Simulation summary

Compound  Space group  Case  Theory  Remark  Result  experimental value
Ba5Sb2OTe  P4/mmm, no. 123  -  HSE06  -  density ρ 5.139 g/cm3; mean nearest-neighbour distance 3.143 Å; unit-cell parameter a 5.207 Å; lattice parameter c 12.80 Å; mean distance d_avg of the 2 nearest atoms from the Te site 3.349 Å  -
Rb2MnGeS4  I-42m, no. 121  -  HSE06  -  density ρ 3.350 g/cm3; mean nearest-neighbour distance 2.525 Å; unit-cell parameter a 8.057 Å; lattice parameter c 6.518 Å; mean distance d_avg of the 4 nearest atoms from the Ge site 2.237 Å  -
HfPt6Ga  P4/mmm  -  r2SCAN  -  density ρ 18.95 g/cm3; mean nearest-neighbour distance 2.798 Å; unit-cell parameter a 5.612 Å; lattice parameter c 3.947 Å; mean distance d_avg of the 12 nearest atoms from the Pt site 2.801 Å  -
zinc-blende InP  F-43m  -0.75% biaxial strain in the (110) plane  r2SCAN  -  density ρ 4.750 g/cm3; mean nearest-neighbour distance 2.545 Å; shortest bond length from P to its first coordination sphere 2.545 Å; maximum first-shell P–neighbour separation r_max 2.552 Å; ε⊥ (normal to the (110) plane) 0.519 %  unstrained InP (cubic, F-43m): density 4.79 g/cm³
trigonal AgC2N3  -  [1-100] axis strained uniaxially by +3%  r2SCAN  -  density ρ 3.328 g/cm3; mean nearest-neighbour distance 1.334 Å; shortest bond length from N to its first coordination sphere 1.167 Å; maximum first-shell N–neighbour separation r_max 1.283 Å; avg. transverse strain εT -0.906 %  -
Hg4CdSeTe4  R3m, no. 160  -  r2SCAN  -  density ρ 7.292 g/cm3; mean nearest-neighbour distance 2.792 Å; unit-cell parameter a 4.598 Å; lattice parameter c 56.12 Å; mean distance d_avg of the 4 nearest atoms from the Cd site 2.828 Å  -
LaZrCo2Sn2  P-3m1, no. 164  -  r2SCAN  -  density ρ 7.675 g/cm3; mean nearest-neighbour distance 2.719 Å; unit-cell parameter a 4.360 Å; lattice parameter c 7.694 Å; mean distance d_avg of the 4 nearest atoms from the Sn site 2.663 Å  -
Mg5HgO6  P4/mmm, no. 123  -  r2SCAN  -  density ρ 5.490 g/cm3; mean nearest-neighbour distance 2.076 Å; unit-cell parameter a 3.080 Å; lattice parameter c 13.33 Å; mean distance d_avg of the 6 nearest atoms from the Hg site 2.307 Å  -
Mo  Cccm, no. 66  -  r2SCAN  -  density ρ 9.941 g/cm3; mean nearest-neighbour distance 2.671 Å; unit-cell parameter a 2.688 Å; b 5.190 Å; lattice parameter c 13.79 Å; mean distance d_avg of the 10 nearest atoms from the Mo site 2.788 Å  Mo (Im-3m): density 10.21 g/cm³ (298 K)
Cs2KLa3Te3Se3  P1, no. 1  -  r2SCAN  -  density ρ 4.759 g/cm3; mean nearest-neighbour distance 3.224 Å; unit-cell parameter a 7.988 Å; b 7.993 Å; lattice parameter c 8.829 Å; average bond length from Te to its 3 closest atoms 3.265 Å  -
half-Heusler NbIrSn  -  (001)-plane biaxial strain: +1.6%  r2SCAN  -  density ρ 11.05 g/cm3; mean nearest-neighbour distance 2.702 Å; shortest bond length from Nb to its first coordination sphere 2.702 Å; maximum first-shell Nb–neighbour separation r_max 2.702 Å; ε⊥ (normal to the (001) plane) -1.500 %  -
Ba2ZnWSe6  Fm-3m, no. 225  -  r2SCAN  -  density ρ 6.312 g/cm3; mean nearest-neighbour distance 2.732 Å; unit-cell parameter a 10.16 Å; mean distance d_avg of the 2 nearest atoms from the Se site 2.541 Å  -
CaF2-type NiSi2  -  (110)-plane biaxial strain: -1.5%  r2SCAN  -  density ρ 4.974 g/cm3; mean nearest-neighbour distance 2.306 Å; shortest bond length from Ni to its first coordination sphere 2.306 Å; maximum first-shell Ni–neighbour separation r_max 2.331 Å; ε⊥ (normal to the (110) plane) 1.319 %  unstrained NiSi2 (C1, Fm-3m): density 4.859 g/cm³ (X-ray)
IrCu3  Pmmm, no. 47  -  r2SCAN  -  density ρ 12.87 g/cm3; mean nearest-neighbour distance 2.532 Å; unit-cell parameter a 2.541 Å; b 3.735 Å; lattice parameter c 5.205 Å; mean distance d_avg of the 12 nearest atoms from the Cu site 2.591 Å  -
In4Bi3SbS4  P1, no. 1  -  r2SCAN+D3(BJ)  -  density ρ 6.163 g/cm3; mean nearest-neighbour distance 2.652 Å; unit-cell parameter a 6.507 Å; b 8.014 Å; lattice parameter c 8.116 Å; average bond length from Sb to its 3 closest atoms 2.885 Å  -
Cd3MgSe3Te  P3m1, no. 156  -  r2SCAN  -  density ρ 5.035 g/cm3; mean nearest-neighbour distance 2.650 Å; unit-cell parameter a 4.395 Å; lattice parameter c 14.31 Å; mean distance d_avg of the 4 nearest atoms from the Mg site 2.701 Å  -
CuAl2BiSe2  I-4m2, no. 119  -  r2SCAN  -  density ρ 5.405 g/cm3; mean nearest-neighbour distance 2.493 Å; unit-cell parameter a 4.143 Å; lattice parameter c 17.34 Å; mean distance d_avg of the 4 nearest atoms from the Bi site 2.665 Å  -
Ba2AuN  R3m, no. 160  -  HSE06  doubtful: two programs disagree under PBEsol  density ρ 7.091 g/cm3  -
HfZrGe2  R-3m  -  r2SCAN  -  density ρ 8.543 g/cm3; mean nearest-neighbour distance 2.716 Å; unit-cell parameter a 3.851 Å; lattice parameter c 18.84 Å; mean distance d_avg of the 6 nearest atoms from the Zr site 2.733 Å  -
RbNa4CuO2Se  P4/mmm, no. 123  -  r2SCAN  -  density ρ 2.980 g/cm3; mean nearest-neighbour distance 2.312 Å; unit-cell parameter a 4.686 Å; lattice parameter c 8.931 Å; mean distance d_avg of the 2 nearest atoms from the Rb site 2.686 Å  -
YTi2Al9  P-3m1, no. 164  -  r2SCAN  -  density ρ 3.564 g/cm3; mean nearest-neighbour distance 2.791 Å; unit-cell parameter a 5.747 Å; lattice parameter c 6.964 Å; average bond length from Y to its 12 closest atoms 2.903 Å; average bond length from Ti to its 12 closest atoms 2.845 Å  -
W4Ti3  R3m  -  r2SCAN  -  density ρ 13.04 g/cm3; mean nearest-neighbour distance 2.662 Å; unit-cell parameter a 4.506 Å; lattice parameter c 19.11 Å; mean distance d_avg of the 8 nearest atoms from the Ti site 2.765 Å  -
InGa2P3  C2221  -  r2SCAN  -  density ρ 4.376 g/cm3; mean nearest-neighbour distance 2.396 Å; unit-cell parameter a 5.616 Å; b 16.76 Å; lattice parameter c 5.599 Å; mean distance d_avg of the 4 nearest atoms from the P site 2.428 Å  -
TiTaN2  P-3m1, no. 164  -  PBEsol  -  density ρ 10.50 g/cm3; mean nearest-neighbour distance 2.161 Å; unit-cell parameter a 2.906 Å; lattice parameter c 5.550 Å; mean distance d_avg of the 6 nearest atoms from the Ti site 2.145 Å  -
CaAg3Al2  Cmmm, no. 65  -  r2SCAN  -  density ρ 5.924 g/cm3; mean nearest-neighbour distance 2.774 Å; unit-cell parameter a 5.357 Å; b 9.719 Å; lattice parameter c 4.497 Å; mean distance d_avg of the 8 nearest atoms from the Al site 2.715 Å  -
Hf2TiCN  R3m, no. 160  -  r2SCAN  -  density ρ 10.59 g/cm3; mean nearest-neighbour distance 2.205 Å; unit-cell parameter a 3.202 Å; lattice parameter c 22.84 Å; mean distance d_avg of the 3 nearest atoms from the Ti site 2.134 Å  -
KIrS2  P3m1, no. 156  -  HSE06  -  density ρ 5.647 g/cm3; mean nearest-neighbour distance 2.550 Å; unit-cell parameter a 3.697 Å; lattice parameter c 7.338 Å; average distance from the K site to the atoms in its nearest-neighbour shell 2.987 Å  -
Hf2CB  I4_1/amd, no. 141  -  r2SCAN  -  density ρ 11.95 g/cm3; mean nearest-neighbour distance 2.302 Å; unit-cell parameter a 4.730 Å; lattice parameter c 9.433 Å; mean distance d_avg of the 6 nearest atoms from the B site 2.390 Å  -
CsMgBr3  P6_3/mmc, no. 194  -  r2SCAN  -  density ρ 3.975 g/cm3; mean nearest-neighbour distance 2.903 Å; unit-cell parameter a 7.670 Å; lattice parameter c 6.510 Å; mean distance d_avg of the 2 nearest atoms from the Br site 2.670 Å  -
VS2  P6_3mc, no. 186  -  r2SCAN+D3(BJ)  not the ground state; doubtful  density ρ 3.736 g/cm3; mean nearest-neighbour distance 2.335 Å; unit-cell parameter a 3.171 Å; lattice parameter c 11.74 Å; mean distance d_avg of the 6 nearest atoms from the V site 2.335 Å  -
In3B3As4Sb2  P3m1, no. 156  -  r2SCAN  -  density ρ 5.649 g/cm3; mean nearest-neighbour distance 2.348 Å; unit-cell parameter a 3.941 Å; lattice parameter c 20.11 Å; mean distance d_avg of the 4 nearest atoms from the In site 2.603 Å  -
Ta5W  P4/mmm, no. 123  -  r2SCAN  -  density ρ 17.09 g/cm3; mean nearest-neighbour distance 2.820 Å; unit-cell parameter a 3.268 Å; lattice parameter c 9.902 Å; mean distance d_avg of the 8 nearest atoms from the W site 2.795 Å  -